formula  symmetry  theory  result
Co2Pd2Cu3  Imm2  PBEsol  N(E) within ~0.2 eV of EF 1.038 states/eV per atom; degree of spin polarisation around EF -70.21 %; maximum spin magnetic moment on a single atom 1.833 μ_B
Ag2Cu3  R-3m  r2SCAN  N(E) within ~0.2 eV of EF 0.278 states/eV per atom